Relaxed structures from a DFT study of Hf on Si's site at the 90° Shockley partial in Si (Fd-3m)

They can include metastable forms and reference structures, such as a clean host or a free molecule. Learned potentials proposed many of the starting structures, and made any amorphous part.

The defect in the dipole's cell (HfSi575), relaxed in r2SCAN:
576
Lattice="18.8602 -18.9094 0.0129 21.0645 18.9094 -0.0214 0 0 15.3992" pbc="T T T"
Si 19.64 -16.152 0.032
Si 21.827 -15.353 0.027
Si 15.067 -12.995 0.025
Si 21.733 -12.999 0.017
Si 17.291 -12.204 0.024
Si 23.916 -12.177 0.011
Si 10.551 -9.866 0.025
Si 17.26 -9.837 0.016
Si 23.881 -9.841 0.004
Si 19.486 -9.053 0.011
Si 19.517 -6.692 0.008
Si 28.286 -6.007 -0.002
Si 8.258 -5.884 0.015
Si 15.07 -5.894 0.005
Si 21.745 -5.903 0
Si 34.793 -3.608 0.02
Si 8.185 -3.511 0.004
Si 15.168 -3.528 0.002
Si 21.852 -3.543 -0.002
Si 30.421 -2.998 0.007
Si 3.678 -2.758 0.03
Si 17.441 -2.754 -0.001
Si 17.742 -0.405 0.007
Si 36.651 -0.427 0.024
Si 20.263 2.748 -0.002
Si 33.998 2.715 0.035
Si 7.342 2.79 0.005
Si 13.747 2.895 0.013
Si 29.344 3.431 0.025
Si 22.514 3.541 -0.003
Si 36.218 3.547 0.019
Si 15.956 3.606 0.001
Si 29.365 5.828 0.02
Si 16.016 5.942 0.003
Si 22.62 5.9 -0.002
Si 31.613 6.642 0.015
Si 18.226 6.713 -0.002
Si 24.865 6.675 0.002
Si 24.894 9.042 0.003
Si 18.246 9.06 0.004
Si 13.844 9.83 0.02
Si 27.128 9.827 0.015
Si 20.454 9.85 -0.001
Si 13.816 12.164 0.038
Si 20.419 12.206 0.004
Si 27.102 12.203 0.006
Si 16.005 12.959 -0.001
Si 22.629 12.994 0.002
Si 22.534 15.352 0.006
Si 18.097 16.128 0.012
Si 3.353 -0.399 0.095
Si 1.089 0.397 0.051
Si 7.633 0.427 0.078
Si 34.409 0.363 0.058
Si 13.35 0.613 0.26
Hf 31.66 -0.793 0.478
Si 11.138 0.617 1.256
Si 11.719 -3.424 1.808
Si 27.727 -0.453 1.847
Si 23.333 0.384 1.846
Si 10.58 2.868 1.759
Si 18.425 -12.985 1.947
Si 25.028 -12.958 1.923
Si 20.632 -12.198 1.94
Si 13.895 -9.858 1.936
Si 20.596 -9.841 1.933
Si 27.19 -9.814 1.899
Si 16.134 -9.059 1.943
Si 29.411 -9.081 1.916
Si 9.431 -9.041 1.948
Si 22.803 -9.045 1.931
Si 29.402 -6.756 1.916
Si 16.167 -6.683 1.941
Si 22.83 -6.694 1.926
Si 9.434 -6.637 1.935
Si 18.414 -5.905 1.934
Si 25.045 -5.917 1.913
Si 11.686 -5.823 1.872
Si 25.136 -3.563 1.914
Si 18.519 -3.542 1.934
Si 20.77 -2.751 1.92
Si 27.352 -2.794 1.936
Si 14.056 -2.7 1.906
Si 21.056 -0.4 1.901
Si 37.712 0.41 1.941
Si 23.631 2.735 1.905
Si 4.079 2.762 1.942
Si 16.969 2.757 1.93
Si 19.195 3.548 1.925
Si 25.928 3.479 1.898
Si 6.23 3.609 1.908
Si 12.714 3.731 1.917
Si 32.732 5.797 1.94
Si 19.298 5.904 1.923
Si 25.994 5.859 1.913
Si 12.736 6.038 1.924
Si 14.95 6.741 1.928
Si 21.523 6.697 1.922
Si 8.347 6.771 1.859
Si 28.268 9.027 1.938
Si 14.951 9.069 1.937
Si 21.555 9.057 1.925
Si 23.78 9.845 1.925
Si 17.149 9.854 1.927
Si 17.111 12.199 1.93
Si 23.754 12.21 1.929
Si 19.305 12.991 1.93
Si 25.978 13.008 1.931
Si 19.209 15.342 1.937
Si 21.395 16.145 1.93
Si 21.083 18.505 1.94
Si 16.325 -16.138 1.959
Si 18.528 -15.342 1.957
Si 13.903 -12.25 1.951
Si 31.587 -5.937 1.978
Si 31.525 -3.584 2.017
Si 4.832 -3.535 1.957
Si 33.739 -2.802 1.952
Si 7.056 -2.706 1.962
Si 14.53 -0.372 2.006
Si 4.484 0.415 2.014
Si 16.748 0.402 1.954
Si 30.423 2.581 1.978
Si 32.742 3.378 1.958
Si 28.255 6.626 1.956
Si 33.526 -0.449 2.147
Si 6.795 -0.34 2.114
Si 29.989 0.218 2.284
Si 11.234 -0.341 3.463
Si 26.562 0.341 3.721
Si 9.471 3.683 3.695
Si 26.09 -9.07 3.831
Si 26.092 -6.743 3.838
Si 12.791 -6.631 3.828
Si 28.307 -6.038 3.841
Si 21.745 -5.902 3.849
Si 28.331 -3.733 3.843
Si 21.848 -3.547 3.842
Si 24.074 -2.76 3.833
Si 10.657 -2.648 3.755
Si 24.327 -0.409 3.796
Si 20.276 2.749 3.844
Si 27.007 2.674 3.85
Si 13.687 2.783 3.823
Si 22.529 3.538 3.83
Si 15.903 3.555 3.85
Si 22.631 5.902 3.839
Si 9.452 6.008 3.76
Si 18.208 6.692 3.846
Si 24.879 6.679 3.833
Si 11.644 6.776 3.845
Si 18.235 9.043 3.847
Si 11.638 9.096 3.847
Si 24.911 9.056 3.843
Si 19.65 -16.143 3.884
Si 21.836 -15.341 3.879
Si 15.085 -12.985 3.873
Si 21.737 -12.991 3.866
Si 17.304 -12.197 3.872
Si 23.929 -12.194 3.857
Si 10.548 -9.872 3.868
Si 23.891 -9.851 3.851
Si 17.269 -9.836 3.863
Si 19.492 -9.053 3.859
Si 12.776 -9.03 3.852
Si 19.522 -6.695 3.854
Si 15.053 -5.869 3.864
Si 8.321 -5.803 3.868
Si 34.801 -3.597 3.892
Si 15.127 -3.492 3.867
Si 8.309 -3.388 3.86
Si 3.654 -2.764 3.873
Si 17.42 -2.742 3.859
Si 3.335 -0.403 3.882
Si 17.725 -0.393 3.912
Si 36.749 -0.397 3.911
Si 1.102 0.406 3.869
Si 13.432 0.426 3.898
Si 19.997 0.397 3.857
Si 34.029 2.758 3.879
Si 7.297 2.892 3.86
Si 29.351 3.381 3.93
Si 36.245 3.566 3.863
Si 29.367 5.795 3.898
Si 15.993 5.907 3.85
Si 31.611 6.632 3.863
Si 13.849 9.84 3.856
Si 20.444 9.839 3.85
Si 27.15 9.859 3.853
Si 13.827 12.173 3.872
Si 20.412 12.195 3.854
Si 27.145 12.252 3.85
Si 16.016 12.969 3.863
Si 22.618 12.986 3.852
Si 22.519 15.344 3.855
Si 18.107 16.146 3.866
Si 30.456 -2.843 4.007
Si 34.548 0.443 3.978
Si 7.704 0.603 4.13
Si 29.91 -0.596 4.539
Si 9.908 0.607 5.127
Si 27.698 -0.609 5.516
Si 10.447 2.851 5.627
Si 11.708 -3.433 5.74
Si 27.301 -2.892 5.749
Si 23.31 0.399 5.739
Si 12.661 3.585 5.749
Si 8.358 6.748 5.71
Si 16.323 -16.14 5.819
Si 18.526 -15.345 5.813
Si 18.424 -12.988 5.801
Si 25.025 -12.944 5.796
Si 13.946 -12.199 5.796
Si 20.631 -12.201 5.794
Si 13.917 -9.825 5.777
Si 20.591 -9.847 5.786
Si 27.195 -9.828 5.752
Si 22.798 -9.057 5.776
Si 29.4 -9.064 5.784
Si 9.428 -9.048 5.792
Si 16.152 -9.043 5.786
Si 16.18 -6.677 5.778
Si 22.817 -6.711 5.774
Si 29.398 -6.742 5.787
Si 9.432 -6.646 5.789
Si 31.602 -5.994 5.823
Si 18.424 -5.902 5.777
Si 25.028 -5.942 5.763
Si 11.679 -5.831 5.766
Si 25.091 -3.607 5.762
Si 4.816 -3.549 5.789
Si 18.53 -3.544 5.773
Si 33.707 -2.79 5.806
Si 7.026 -2.708 5.777
Si 14.016 -2.695 5.815
Si 20.78 -2.749 5.767
Si 21.069 -0.4 5.771
Si 33.457 -0.425 5.822
Si 4.316 0.408 5.838
Si 16.591 0.407 5.836
Si 37.807 0.421 5.819
Si 16.957 2.748 5.774
Si 23.607 2.749 5.762
Si 4.081 2.773 5.792
Si 19.191 3.541 5.765
Si 25.885 3.516 5.751
Si 32.867 3.524 5.818
Si 6.238 3.63 5.804
Si 12.705 5.93 5.754
Si 19.296 5.9 5.769
Si 25.977 5.884 5.765
Si 32.788 5.894 5.79
Si 14.914 6.704 5.771
Si 21.524 6.688 5.765
Si 28.234 6.652 5.79
Si 14.932 9.047 5.779
Si 21.555 9.049 5.771
Si 28.259 9.042 5.78
Si 17.142 9.823 5.772
Si 23.78 9.833 5.769
Si 17.118 12.166 5.775
Si 23.749 12.198 5.772
Si 19.308 12.985 5.781
Si 25.969 12.996 5.772
Si 19.216 15.339 5.787
Si 21.406 16.145 5.787
Si 21.173 18.515 5.809
Si 31.577 -3.672 5.872
Si 6.526 -0.373 5.89
Si 14.267 -0.334 5.942
Si 30.648 2.677 5.868
Si 31.256 0.375 6.169
Si 9.812 -0.374 7.312
Si 26.744 0.334 7.506
Si 10.407 -2.681 7.598
Si 24.434 -0.409 7.619
Si 27.021 2.692 7.647
Si 9.466 3.674 7.587
Si 9.443 5.996 7.636
Si 19.653 -16.146 7.74
Si 21.838 -15.344 7.731
Si 15.075 -12.991 7.728
Si 21.744 -12.988 7.719
Si 17.297 -12.198 7.726
Si 23.927 -12.16 7.713
Si 10.547 -9.86 7.722
Si 17.263 -9.833 7.716
Si 23.9 -9.819 7.704
Si 12.784 -9.049 7.703
Si 19.488 -9.05 7.711
Si 26.107 -9.039 7.677
Si 12.812 -6.664 7.677
Si 19.517 -6.69 7.707
Si 26.126 -6.699 7.687
Si 8.257 -5.882 7.713
Si 15.068 -5.893 7.705
Si 21.744 -5.901 7.699
Si 28.339 -5.933 7.707
Si 28.382 -3.587 7.71
Si 34.81 -3.632 7.703
Si 8.184 -3.51 7.703
Si 15.165 -3.527 7.701
Si 21.849 -3.542 7.696
Si 3.679 -2.759 7.733
Si 17.438 -2.754 7.697
Si 24.083 -2.753 7.682
Si 17.741 -0.404 7.703
Si 36.737 -0.409 7.72
Si 19.981 0.4 7.678
Si 34.524 0.373 7.718
Si 20.262 2.75 7.694
Si 34.023 2.711 7.745
Si 7.341 2.789 7.705
Si 13.747 2.893 7.71
Si 29.332 3.433 7.716
Si 22.513 3.542 7.687
Si 15.956 3.604 7.695
Si 36.232 3.555 7.729
Si 29.36 5.831 7.709
Si 16.018 5.939 7.693
Si 22.618 5.901 7.694
Si 31.607 6.649 7.708
Si 11.647 6.737 7.674
Si 18.227 6.713 7.696
Si 24.863 6.674 7.692
Si 24.892 9.043 7.698
Si 11.644 9.059 7.678
Si 18.246 9.06 7.701
Si 13.849 9.822 7.711
Si 20.456 9.847 7.698
Si 27.125 9.831 7.703
Si 13.826 12.155 7.735
Si 20.422 12.202 7.705
Si 27.1 12.206 7.7
Si 16.019 12.942 7.695
Si 22.632 12.991 7.703
Si 22.534 15.349 7.711
Si 18.106 16.135 7.711
Si 30.597 -2.854 7.835
Si 3.373 -0.397 7.814
Si 1.123 0.404 7.789
Si 7.629 0.427 7.78
Si 13.351 0.612 7.958
Si 31.142 -0.611 8.348
Si 11.138 0.614 8.953
Si 11.719 -3.421 9.507
Si 33.314 -0.609 9.45
Si 27.575 -0.429 9.54
Si 23.307 0.392 9.546
Si 10.581 2.865 9.457
Si 18.424 -12.988 9.648
Si 25.026 -12.962 9.623
Si 13.895 -12.253 9.648
Si 20.631 -12.198 9.641
Si 13.891 -9.86 9.635
Si 20.596 -9.842 9.632
Si 27.185 -9.825 9.598
Si 16.131 -9.061 9.642
Si 29.403 -9.104 9.613
Si 9.429 -9.035 9.646
Si 22.804 -9.043 9.629
Si 29.396 -6.786 9.614
Si 16.164 -6.684 9.64
Si 22.829 -6.693 9.623
Si 9.434 -6.632 9.634
Si 18.409 -5.906 9.632
Si 25.044 -5.912 9.611
Si 11.686 -5.82 9.571
Si 25.132 -3.56 9.61
Si 18.512 -3.542 9.631
Si 33.74 -2.901 9.646
Si 20.76 -2.75 9.615
Si 27.348 -2.788 9.632
Si 14.057 -2.698 9.606
Si 21.039 -0.398 9.601
Si 23.616 2.741 9.603
Si 4.081 2.759 9.646
Si 16.969 2.759 9.628
Si 32.726 3.386 9.647
Si 19.197 3.548 9.624
Si 25.908 3.492 9.594
Si 6.231 3.606 9.61
Si 12.715 3.727 9.615
Si 32.719 5.804 9.631
Si 19.298 5.904 9.623
Si 25.985 5.87 9.61
Si 12.737 6.033 9.621
Si 14.955 6.727 9.62
Si 21.524 6.695 9.621
Si 28.241 6.651 9.636
Si 8.343 6.763 9.557
Si 14.959 9.05 9.624
Si 28.262 9.044 9.627
Si 21.555 9.055 9.626
Si 17.152 9.848 9.628
Si 23.781 9.842 9.625
Si 17.115 12.192 9.634
Si 23.755 12.207 9.631
Si 19.308 12.988 9.631
Si 25.979 13.005 9.631
Si 19.205 15.338 9.638
Si 21.392 16.142 9.635
Si 16.328 -16.146 9.666
Si 18.528 -15.344 9.661
Si 31.589 -6.027 9.696
Si 4.833 -3.538 9.659
Si 7.057 -2.708 9.664
Si 14.534 -0.371 9.705
Si 4.492 0.414 9.73
Si 16.752 0.404 9.653
Si 37.702 0.4 9.675
Si 30.371 2.649 9.702
Si 21.079 18.501 9.663
Si 31.57 -3.704 9.764
Si 6.8 -0.341 9.821
Si 29.764 0.341 9.947
Si 11.236 -0.341 11.163
Si 26.501 0.368 11.448
Si 9.472 3.677 11.394
Si 26.085 -9.077 11.529
Si 26.084 -6.75 11.534
Si 12.792 -6.627 11.527
Si 28.299 -6.051 11.531
Si 21.737 -5.907 11.545
Si 28.323 -3.744 11.534
Si 21.834 -3.551 11.535
Si 24.055 -2.759 11.523
Si 10.659 -2.647 11.456
Si 24.284 -0.404 11.505
Si 36.542 -0.421 11.545
Si 34.217 0.335 11.485
Si 20.274 2.75 11.546
Si 13.688 2.783 11.523
Si 22.526 3.539 11.535
Si 22.63 5.903 11.542
Si 9.451 6 11.458
Si 18.209 6.691 11.548
Si 24.877 6.681 11.538
Si 11.643 6.763 11.543
Si 11.637 9.08 11.544
Si 24.91 9.057 11.545
Si 19.647 -16.149 11.587
Si 21.833 -15.345 11.58
Si 15.061 -13.011 11.569
Si 21.733 -12.995 11.566
Si 17.285 -12.215 11.569
Si 23.925 -12.199 11.557
Si 10.547 -9.864 11.566
Si 23.886 -9.856 11.55
Si 17.259 -9.849 11.561
Si 19.484 -9.062 11.556
Si 12.776 -9.026 11.551
Si 19.514 -6.702 11.551
Si 15.053 -5.867 11.564
Si 8.322 -5.804 11.569
Si 34.798 -3.611 11.602
Si 15.127 -3.49 11.567
Si 8.31 -3.39 11.56
Si 3.653 -2.769 11.576
Si 17.42 -2.74 11.561
Si 3.329 -0.409 11.592
Si 17.726 -0.391 11.616
Si 1.09 0.4 11.586
Si 13.434 0.426 11.597
Si 19.998 0.397 11.565
Si 26.973 2.702 11.554
Si 33.977 2.708 11.553
Si 7.299 2.888 11.56
Si 29.292 3.479 11.614
Si 36.206 3.53 11.554
Si 15.905 3.555 11.551
Si 15.994 5.907 11.552
Si 29.342 5.859 11.586
Si 31.606 6.643 11.559
Si 18.235 9.043 11.551
Si 13.861 9.785 11.553
Si 20.444 9.838 11.552
Si 27.149 9.86 11.554
Si 13.847 12.097 11.569
Si 20.41 12.194 11.556
Si 27.146 12.251 11.551
Si 16.011 12.953 11.569
Si 22.618 12.983 11.554
Si 22.516 15.34 11.557
Si 18.092 16.143 11.563
Si 30.464 -2.89 11.694
Si 7.712 0.6 11.833
Si 29.867 -0.636 12.114
Si 9.914 0.607 12.829
Si 27.687 -0.633 13.18
Si 10.45 2.852 13.328
Si 27.186 -9.843 13.449
Si 25.057 -3.619 13.448
Si 11.71 -3.433 13.441
Si 27.26 -2.913 13.421
Si 8.354 6.737 13.407
Si 16.293 -16.157 13.507
Si 18.503 -15.361 13.507
Si 18.409 -13.001 13.497
Si 25.02 -12.952 13.494
Si 13.941 -12.198 13.492
Si 20.618 -12.213 13.492
Si 20.581 -9.857 13.484
Si 13.916 -9.824 13.475
Si 22.788 -9.068 13.474
Si 29.392 -9.084 13.478
Si 9.43 -9.048 13.496
Si 16.151 -9.044 13.484
Si 29.382 -6.767 13.477
Si 16.18 -6.678 13.478
Si 22.804 -6.721 13.47
Si 9.434 -6.647 13.491
Si 31.601 -6.072 13.49
Si 25.012 -5.955 13.457
Si 18.424 -5.903 13.477
Si 11.68 -5.83 13.466
Si 31.56 -3.771 13.549
Si 4.817 -3.554 13.49
Si 18.531 -3.545 13.473
Si 20.781 -2.75 13.469
Si 33.661 -2.808 13.515
Si 7.027 -2.711 13.477
Si 14.017 -2.693 13.516
Si 21.071 -0.401 13.483
Si 33.299 -0.436 13.521
Si 4.322 0.405 13.536
Si 16.591 0.409 13.54
Si 23.314 0.4 13.465
Si 37.657 0.389 13.471
Si 4.08 2.768 13.491
Si 16.957 2.751 13.478
Si 23.604 2.75 13.47
Si 30.597 2.789 13.498
Si 19.192 3.54 13.469
Si 25.878 3.522 13.471
Si 32.851 3.528 13.495
Si 6.237 3.624 13.503
Si 12.662 3.585 13.451
Si 12.705 5.929 13.456
Si 19.296 5.9 13.472
Si 25.975 5.89 13.473
Si 32.785 5.897 13.485
Si 14.917 6.697 13.479
Si 21.525 6.688 13.469
Si 28.23 6.665 13.505
Si 14.934 9.037 13.493
Si 21.555 9.048 13.473
Si 28.258 9.05 13.487
Si 17.14 9.824 13.478
Si 23.781 9.832 13.472
Si 17.111 12.168 13.484
Si 23.75 12.197 13.474
Si 19.3 12.988 13.48
Si 25.971 12.992 13.475
Si 19.209 15.345 13.483
Si 21.397 16.145 13.484
Si 21.079 18.506 13.485
Si 6.53 -0.376 13.59
Si 14.268 -0.332 13.644
Si 31.017 0.494 13.741
Si 9.816 -0.374 15.013
Si 26.82 0.311 15.224
Si 10.408 -2.682 15.299
Si 24.481 -0.415 15.327
Si 27.04 2.679 15.348
Si 9.466 3.675 15.287
Si 9.442 5.998 15.337
Si 26.084 -9.074 15.375
Si 12.785 -9.05 15.403
Si 12.814 -6.665 15.377
Si 26.084 -6.747 15.383
Si 28.251 -3.69 15.39
Si 24.088 -2.755 15.384
Si 19.982 0.398 15.386
Si 11.646 6.741 15.376
Si 11.64 9.063 15.38
